Computed values

crystal & case & functional & remark & result \\
\hline
perovskite CaTiO3 with 1 Ga for Ti and 1 Ta for Ti in 8 formula units & lowest arrangement found, stress-free, space group P1, pseudocubic axes a ≤ b ≤ c & PBEsol on r²SCAN+rVV10 geometries & not checked against measurements & average Born effective charge of Ca along the a axis 2.42 e; mean Born charge of calcium in the b direction 2.47 e; average Born effective charge of Ca along the c axis 2.46 e; average Born effective charge of Ti along the a axis 6.58 e; mean Born charge of titanium in the b direction 6.86 e; average Born effective charge of Ti along the c axis 6.50 e \\
perovskite-type CaTiO₃ in which sodium replaces 1 of the calcium atoms and tantalum replaces 1 of the titanium atoms in 8 formula units & space group P1, single quasi-random configuration, relaxed stress-free cell, referred to pseudocubic axes a ≤ b ≤ c & PBEsol on r²SCAN+rVV10 geometries & not checked against measurements & average Born effective charge of Ca along the a axis 2.41 e; mean Born charge of calcium in the b direction 2.42 e; average Born effective charge of Ca along the c axis 2.48 e; average Born effective charge of Na along the a axis 1.11 e; mean Born charge of sodium in the b direction 1.16 e; average Born effective charge of Na along the c axis 1.06 e \\